Relaxed structures from a DFT study of the step SiMe3(NMe2) → SiMe3* + NMe2* on bare InAs(110)

They can include metastable forms, forms that only their symmetry keeps from distorting, and reference structures, such as a clean host or a free molecule. Many lattices were held, and may come from another functional. Learned potentials proposed many of the starting structures, and made any amorphous part.

A slab (30 As, 5 C, 15 H, 30 In, 1 N and 1 Si atoms), relaxed in r2SCAN+rVV10 with the first 24 atoms held:
82
Lattice="12.9027 0 0 0 12.1648 0 0 0 23" pbc="T T F"
As 2.15 1.718 4.751
As 6.451 1.719 4.75
As 10.752 1.718 4.751
As 2.15 7.801 4.75
As 6.451 7.801 4.75
As 10.752 7.801 4.75
In 0 0.429 5.474
In 4.301 0.43 5.473
In 8.601 0.43 5.473
In 0 6.512 5.472
In 4.301 6.512 5.473
In 8.602 6.512 5.473
In 2.15 3.001 7.076
In 6.451 3 7.076
In 10.753 3.001 7.076
In 2.151 9.083 7.076
In 6.451 9.083 7.076
In 10.752 9.083 7.076
As 0 4.536 7.171
As 4.301 4.535 7.17
As 8.602 4.535 7.17
As 0 10.617 7.171
As 4.301 10.618 7.171
As 8.602 10.618 7.171
In 8.613 0 9.309
As 2.152 1.539 9.301
As 6.444 1.527 9.296
As 10.764 1.543 9.317
In -0.001 6.076 9.319
In 4.294 6.09 9.31
In 8.599 6.096 9.298
As 2.141 7.636 9.318
As 6.444 7.649 9.328
As 10.759 7.63 9.306
In 0.007 12.149 9.327
In 4.288 12.138 9.356
As 8.616 4.532 11.425
As 8.6 10.569 11.425
In 2.159 2.959 11.54
In 10.763 3.008 11.543
In 6.434 3.058 11.455
As 0.018 4.529 11.453
As 4.275 4.55 11.465
In 10.778 9.068 11.544
As 0.013 10.619 11.485
As 4.279 10.691 11.549
In 2.19 9.095 11.552
In 6.385 9.106 11.574
In 8.73 0.341 13.124
In 0.028 6.504 13.148
In 8.644 6.507 13.118
In 12.9 0.447 13.171
In 4.31 6.524 13.173
As 6.381 1.417 13.536
In 4.006 0.091 13.698
As 10.748 1.734 13.9
As 2.053 1.828 13.896
As 2.161 7.809 13.892
As 6.493 7.771 13.863
As 10.78 7.793 13.878
H 7.285 4.807 14.684
H 8.727 3.771 14.912
H 4.464 3.86 15.194
C 7.767 4.073 15.341
H 6.087 10.621 15.282
Si 6.596 2.629 15.559
N 4.213 11.502 15.633
H 4.812 9.449 15.657
C 5.183 10.466 15.883
C 4.907 3.28 16.011
H 4.219 2.462 16.241
H 2.53 10.326 16.244
H 2.286 12.09 16.233
H 7.955 4.563 16.304
C 3.019 11.3 16.427
H 8.225 1.064 16.597
C 7.224 1.431 16.842
H 6.545 0.578 16.918
H 4.977 3.93 16.89
H 5.486 10.461 16.944
H 3.266 11.337 17.5
H 7.277 1.918 17.822

A slab (30 As, 5 C, 15 H, 30 In, 1 N and 1 Si atoms), relaxed in rev-vdW-DF2 with the first 24 atoms held:
82
Lattice="12.9027 0 0 0 12.1648 0 0 0 23" pbc="T T F"
As 2.15 1.718 4.751
As 6.451 1.719 4.75
As 10.752 1.718 4.751
As 2.15 7.801 4.75
As 6.451 7.801 4.75
As 10.752 7.801 4.75
In 0 0.429 5.474
In 4.301 0.43 5.473
In 8.601 0.43 5.473
In 0 6.512 5.472
In 4.301 6.512 5.473
In 8.602 6.512 5.473
In 2.15 3.001 7.076
In 6.451 3 7.076
In 10.753 3.001 7.076
In 2.151 9.083 7.076
In 6.451 9.083 7.076
In 10.752 9.083 7.076
As 0 4.536 7.171
As 4.301 4.535 7.17
As 8.602 4.535 7.17
As 0 10.617 7.171
As 4.301 10.618 7.171
As 8.602 10.618 7.171
In 8.611 0.001 9.345
As 2.158 1.54 9.327
As 6.441 1.548 9.343
In 4.295 6.083 9.347
In 8.596 6.085 9.34
In 12.9 6.071 9.348
As 10.757 7.643 9.343
As 10.766 1.563 9.357
As 2.141 7.65 9.352
As 6.443 7.66 9.361
In 0.003 12.144 9.36
In 4.297 12.119 9.396
As 0.034 4.534 11.513
As 8.617 4.541 11.505
As 4.267 4.558 11.537
As 0.024 10.628 11.547
As 8.6 10.568 11.48
In 2.164 2.921 11.608
In 6.43 3.045 11.559
In 10.771 2.998 11.627
In 2.204 9.081 11.623
In 6.381 9.084 11.648
In 10.787 9.055 11.623
As 4.288 10.711 11.636
In 8.751 0.319 13.239
In 8.649 6.526 13.226
In 0.002 0.443 13.286
In 0.043 6.504 13.257
In 4.307 6.529 13.287
As 6.387 1.413 13.679
In 4.004 0.088 13.839
As 10.755 1.765 14.036
As 2.058 1.864 14.026
As 6.492 7.809 13.998
As 10.793 7.829 14.01
As 2.163 7.856 14.025
H 7.347 4.827 14.857
H 8.774 3.753 15.108
H 4.474 3.92 15.35
C 7.804 4.073 15.522
H 6.1 10.644 15.492
Si 6.599 2.639 15.715
N 4.182 11.476 15.789
H 4.839 9.43 15.852
C 5.178 10.469 16.075
C 4.904 3.315 16.166
H 2.212 12.022 16.322
H 4.197 2.498 16.385
H 2.503 10.25 16.35
H 7.982 4.555 16.5
C 2.965 11.246 16.545
H 8.2 1.033 16.78
C 7.2 1.432 17.021
H 6.496 0.59 17.117
H 4.984 3.956 17.062
H 5.454 10.484 17.153
H 3.178 11.294 17.635
H 7.267 1.941 17.999

A slab (30 As, 5 C, 15 H, 30 In, 1 N and 1 Si atoms), relaxed in PBEsol with the first 24 atoms held:
82
Lattice="12.9027 0 0 0 12.1648 0 0 0 23" pbc="T T F"
As 2.15 1.718 4.751
As 6.451 1.719 4.75
As 10.752 1.718 4.751
As 2.15 7.801 4.75
As 6.451 7.801 4.75
As 10.752 7.801 4.75
In 0 0.429 5.474
In 4.301 0.43 5.473
In 8.601 0.43 5.473
In 0 6.512 5.472
In 4.301 6.512 5.473
In 8.602 6.512 5.473
In 2.15 3.001 7.076
In 6.451 3 7.076
In 10.753 3.001 7.076
In 2.151 9.083 7.076
In 6.451 9.083 7.076
In 10.752 9.083 7.076
As 0 4.536 7.171
As 4.301 4.535 7.17
As 8.602 4.535 7.17
As 0 10.617 7.171
As 4.301 10.618 7.171
As 8.602 10.618 7.171
In 8.607 0.011 9.299
As 2.151 1.541 9.301
As 6.438 1.533 9.297
As 10.76 1.551 9.315
In -0.001 6.081 9.315
In 4.291 6.101 9.3
In 8.6 6.101 9.294
As 2.138 7.643 9.316
As 10.759 7.635 9.307
As 6.445 7.652 9.324
In 4.287 12.141 9.349
In 0.002 12.158 9.323
As 0.024 4.533 11.449
As 4.27 4.547 11.448
As 8.61 4.54 11.421
As 8.593 10.575 11.411
In 2.157 2.954 11.544
In 10.762 3.025 11.532
In 6.435 3.06 11.46
In 10.771 9.079 11.54
As 0.012 10.621 11.474
As 4.282 10.696 11.542
In 2.19 9.1 11.55
In 6.382 9.104 11.567
In 8.739 0.366 13.09
In -0.001 0.464 13.136
In 0.008 6.532 13.117
In 4.296 6.538 13.128
In 8.625 6.535 13.089
As 6.388 1.428 13.548
In 4.021 0.098 13.686
As 2.057 1.825 13.904
As 10.756 1.754 13.884
As 2.151 7.815 13.882
As 6.469 7.784 13.863
As 10.762 7.81 13.872
H 7.34 4.825 14.714
H 8.769 3.738 14.932
H 4.489 3.898 15.233
H 6.13 10.679 15.317
C 7.81 4.066 15.371
Si 6.616 2.635 15.583
H 4.887 9.438 15.642
N 4.2 11.472 15.609
C 5.203 10.482 15.888
C 4.917 3.273 16.036
H 2.23 12.001 16.135
H 4.221 2.434 16.212
H 2.536 10.229 16.155
H 8.014 4.544 16.345
C 2.991 11.229 16.357
H 8.25 1.053 16.61
H 6.554 0.555 16.923
C 7.239 1.418 16.858
H 4.969 3.882 16.956
H 5.468 10.481 16.97
H 3.197 11.272 17.45
H 7.286 1.9 17.851
